Calculated properties

- W-decorated Σ17 [001](530) symmetric tilt GB of bcc-Mo, boundary loaded with 1.15 solute atoms per nm²: PBEsol (remark: the same calculation in r2SCAN missed its lab check; the solute's site lies off the boundary plane) E$_{seg}$ at the most stable site (reference: most stable site in bulk Mo, negative = bound) 0.03 eV